## Fe9O10 [P-1]
HSE06 results
calculated smallest direct band-gap energy Eg,dir: 1.82 eV
density: 5.62 g/cm^3
decomposition energy (negative if stable): 37 meV/atom

## CaPbAl4O8 [Imm2], (011) surface
r²SCAN results
E_surf: 1.39 J/m²